Within PET-OMat-S (machine-learned potential), Cu$_{2}$PdSn [P$\bar{6}$m2] is found to have a min. optical phonon freq. at Γ (imag. as negative) of 82.73 1/cm.

AgNSc$_{3}$ [Pm$\bar{3}$m] was studied in GGA-PBEsol, where its min. optical phonon freq. at Γ (imag. as negative) equals 118.6 1/cm.

B$_{3}$InP$_{4}$ [P$\bar{4}$m2] was studied in GFN1-xTB (tight binding), where its min. optical phonon freq. at Γ (imag. as negative) equals -83.01 1/cm.

As$_{2}$K$_{4}$Zn [R$\bar{3}$m] was studied in PET-MAD-S 1.6 (machine-learned potential), where its min. optical phonon freq. at Γ (imag. as negative) equals 41.22 1/cm, its orientation-averaged phonon thermal conductivity at 300 K equals 1.122 W/m·K, its in-plane (⊥ c) lattice thermal conductivity at 300 K equals 1.199 W/m·K, its c-axis phonon thermal conductivity κ$_{ph}$ at T = 300 K equals 0.967 W/m·K and its orientation-averaged phonon thermal conductivity at 300 K for isotopically pure material equals 1.125 W/m·K.

Within r²SCAN, Ag2CuAl [P3m1] is found to have a min. optical phonon freq. at Γ (imag. as negative) of 56.61 1/cm.

FO$_{3}$Rb [R3m] was studied in WC, where its min. optical phonon freq. at Γ (imag. as negative) equals -169.5 1/cm.

Within PET-OMat-S (machine-learned potential), PdPtSn$_{2}$ [P$\bar{3}$m1] is found to have a min. optical phonon freq. at Γ (imag. as negative) of 90.31 1/cm.

CaF2-type CoSi$_{2}$ was studied in GGA-PBEsol, where its min. optical phonon freq. at Γ (imag. as negative) equals 340.1 1/cm, its λ equals 0.377 and its conduction-electron mean free path at 300 K equals 10.82 nm.